First-principles data

α-cristobalite SiO2(101) with an F coverage of 4.9 nm⁻², ligand transfer F* + TiBr4 → Br* + TiFBr3, which hands Br to a top Si atom (originally bonded to 3 O and 1 F), lateral cell area of 1.63 nm² | HSE06-D3(BJ)//r2SCAN+rVV10 (remark: not checked against measurements) | adsorption energy before reaction (negative if bound) -0.50 eV | reaction energy (from the separated reactants to the separated products) 0.37 eV | reaction energy (from the separated reactants to the adsorbed products, before desorption) -0.22 eV | desorption energy of the gaseous product 0.59 eV
AlN(0001), with three F for every four top Al atoms, Cl atom (bonded to Si) of intact adsorbed SiCl4, coverage 1.00 per nm² | HSE06 ΔSCF on r2SCAN+rVV10 geometries (remark: its lab check passed, but had no case like this; the slab has an unscreened polarization field; the slab's own field lowers the top's lines by roughly 0.55 eV against the substrate's; at best metastable, as a reacted form is lower; a bond of the surface opens) | core-level Cl 2p3/2 binding energy (from the vacuum level of the adsorbate-free surface, calibrated to one measured line) 207.00 eV
amorphous InGaZnO4 (cooled at 270 K/ps), Ga atom (bonded to 5 O; 3.63 Å from the defect) at an O vacancy with one H 3.5 Å away (charge -1; as H on metal; the missing O was bonded to 1 In and 3 Zn; the metals nearest to the vacant site are In at 1.6 Å, In at 1.8 Å, Zn at 2.0 Å, Zn at 3.6 Å and In at 3.9 Å) | LAK on r2SCAN geometries (remark: such values missed their lab check; a learned potential made the glass; metals trap two of the electrons, and in HSE06 such forms are almost never as stable as charge +1; includes a lasting rearrangement of the glass) | quadrupole coupling C_Q of ⁷¹Ga 16.3 MHz
amorphous mixed oxide of indium, gallium and zinc in the atomic proportions 2:3:1, O atom (bonded to 4 In; 3.87 Å from the defect) at interstitial H (charge +1; as a hydroxyl; nearest metals Ga at 2.5 Å, Ga at 2.6 Å, Ga at 2.6 Å, Zn at 2.7 Å and In at 2.8 Å) | LAK on r2SCAN geometries (remark: such values missed their lab check; a learned potential made the glass) | quadrupole coupling C_Q of ¹⁷O -1.62 MHz